crystal & space group & method & energy of mixing ΔE_mix (reference states: Fe3GaN and Ni3GaN, both in space group Pm-3m) [meV atom⁻¹] \\
\hline
FeNi2GaN & P4/mmm & PET-OMat-S (machine-learned potential) & -31.53 \\
Fe2NiGaN & P4/mmm & PET-OMat-S (machine-learned potential) & -14.47 \\